DFT results

Q: What does PET-MAD-S 1.6 (machine-learned potential) give for SiGe (Pmma) (+3.6% uniaxial strain along [001])?
A: The lowest ω_opt(Γ) (< 0 if imaginary) is 116.7 cm⁻¹.

Q: What does PET-OMat-S (machine-learned potential) give for hexagonal diamond elemental silicon (P63/mmc)?
A: The lowest ω_opt(Γ) (< 0 if imaginary) is 118.5 cm⁻¹.

Task: estimate the DFT-PBE result for trigonal tellurium (P3121) (ε_biax = +2% in the (0001) plane).
Answer: lowest ω_opt(Γ) (< 0 if imaginary) 80.89 cm⁻¹

Q: What does SevenNet-l3i5+D3(BJ) (machine-learned potential) give for trigonal Ga4TeSe3 (P3m1) (under uniaxial strain of -1.2% in the [11-20] direction)?
A: The lowest ω_opt(Γ) (< 0 if imaginary) is 14.47 cm⁻¹.

Q: What does DFT-PBEsol give for a 2D slab of CuSnO2 (both in-plane lattice constants changed by +2.4%)?
A: The lowest ω_opt(Γ) (< 0 if imaginary) is 148.2 cm⁻¹.

Q: What does DFT-PBEsol give for tetragonal K2Ag2SeTe (P4mm) (ε_biax = +2% in the (001) plane)?
A: The lowest ω_opt(Γ) (< 0 if imaginary) is 11.93 cm⁻¹.

Q: What does PET-OMAD-S (machine-learned potential) give for ScAl2B5P8 (Cm)?
A: The lowest ω_opt(Γ) (< 0 if imaginary) is 116.0 cm⁻¹.

Task: estimate the DFT-PBE result for SnSiGe2 (I-42d).
Answer: lowest ω_opt(Γ) (< 0 if imaginary) 64.20 cm⁻¹

Q: What does PBE+SOC give for wurtzite CdO (P63mc)?
A: The lowest ω_opt(Γ) (< 0 if imaginary) is 54.79 cm⁻¹.

Task: estimate the DFT-PBE result for cubic Ge2Si (Fm-3m) (at the lattice parameters of Pt2Si).
Answer: lowest ω_opt(Γ) (< 0 if imaginary) 203.1 cm⁻¹

Task: estimate the PW91 result for a sheet of H2MnO2 (+2% biaxial strain in its plane).
Answer: lowest ω_opt(Γ) (< 0 if imaginary) 211.6 cm⁻¹

Task: estimate the SevenNet-l3i5+D3(BJ) (machine-learned potential) result for rhombohedral InGaSe2 (R3m).
Answer: lowest ω_opt(Γ) (< 0 if imaginary) 33.68 cm⁻¹

Task: estimate the DFT (LDA) result for TiSi (Cmmm).
Answer: lowest ω_opt(Γ) (< 0 if imaginary) 131.8 cm⁻¹

Task: estimate the PET-MAD-S 1.6 (machine-learned potential) result for hexagonal WRuN2 (P63/mmc).
Answer: lowest ω_opt(Γ) (< 0 if imaginary) 60.86 cm⁻¹

Q: What does MACE-MPA-0+D3(BJ) (machine-learned potential) give for orthorhombic Sr2ZrSnO6 (Amm2)?
A: The lowest ω_opt(Γ) (< 0 if imaginary) is 22.02 cm⁻¹.

Task: estimate the PET-OMAD-S (machine-learned potential) result for ScAl3C3 (P63/mmc) (+0.75% biaxial strain in the (0001) plane).
Answer: lowest ω_opt(Γ) (< 0 if imaginary) 74.92 cm⁻¹

Q: What does DFT-PBE give for tetragonal NiCuAl2 (P4/mmm) (ε_biax = +2% in the (001) plane)?
A: The lowest ω_opt(Γ) (< 0 if imaginary) is 141.3 cm⁻¹.

Q: What does PET-OMat-S (machine-learned potential) give for cubic lead(II) titanate (Pm-3m)?
A: The lowest ω_opt(Γ) (< 0 if imaginary) is -191.0 cm⁻¹.

Q: What does DFT-PBE give for half-Heusler TiCoAs (at a pressure of 2.5 GPa)?
A: The lowest ω_opt(Γ) (< 0 if imaginary) is 253.1 cm⁻¹.

Task: estimate the PBE+D3(BJ) result for monoclinic CdZnCl4 (P2/m).
Answer: lowest ω_opt(Γ) (< 0 if imaginary) 54.75 cm⁻¹, mean high-frequency relative permittivity 3.512 and polarization-averaged long-wavelength refractive index 1.874

Q: What does r²SCAN+D3(BJ) give for hexagonal indium(II) telluride (InTe) (P63/mmc)?
A: The lowest ω_opt(Γ) (< 0 if imaginary) is 15.06 cm⁻¹.

Q: What does PET-OMat-S+D3(BJ) (machine-learned potential) give for rhombohedral BiSb3Se3Te3 (R3m)?
A: The lowest ω_opt(Γ) (< 0 if imaginary) is 20.59 cm⁻¹.

Task: estimate the DFT-PBE result for monoclinic Ca4AsNbS8 (C2/m).
Answer: lowest ω_opt(Γ) (< 0 if imaginary) -216.4 cm⁻¹

Q: What does PET-MAD-S 1.6 (machine-learned potential) give for tetragonal CuCd2GaS4 (I-42m)?
A: The lowest ω_opt(Γ) (< 0 if imaginary) is 61.14 cm⁻¹.

Q: What does DFT-PBE give for trigonal Y2InN3 (P-3m1)?
A: The lowest ω_opt(Γ) (< 0 if imaginary) is 90.47 cm⁻¹.

Q: What does PET-OMat-S (machine-learned potential) give for PtAgCuCo (Pmmm)?
A: The lowest ω_opt(Γ) (< 0 if imaginary) is 96.92 cm⁻¹.

Q: What does PET-OMat-S (machine-learned potential) give for tetragonal Sn3C2Ge (I-4m2)?
A: The lowest ω_opt(Γ) (< 0 if imaginary) is 69.15 cm⁻¹.

Q: What does DFT-PBEsol give for alpha-diboron trioxide?
A: The lowest ω_opt(Γ) (< 0 if imaginary) is 112.2 cm⁻¹, the mean high-frequency relative permittivity is 2.893, the polarization-averaged long-wavelength refractive index is 1.701 and the birefringence (ne − no) is -0.018.
As measured, it has a refractive index of 1.648 (hexagonal, at 589 nm) and a size of the birefringence of 0.033 (hexagonal).

Task: estimate the PBE+D3(BJ) result for trigonal In2SeS (P-3m1).
Answer: lowest ω_opt(Γ) (< 0 if imaginary) 20.66 cm⁻¹

Q: What does EAM (force field) give for hcp gold (sheared by +3.6% between the [1-100] and [0001] axes)?
A: The lowest ω_opt(Γ) (< 0 if imaginary) is 48.26 cm⁻¹.

Task: estimate the SevenNet-0 (machine-learned potential) result for tetragonal GeZr2O6 (I4/mmm).
Answer: lowest ω_opt(Γ) (< 0 if imaginary) -196.0 cm⁻¹

Q: What does DFT (LDA) give for HfO2 (P42/nmc) (-3.6% biaxial strain in the (100) plane)?
A: The lowest ω_opt(Γ) (< 0 if imaginary) is 98.68 cm⁻¹.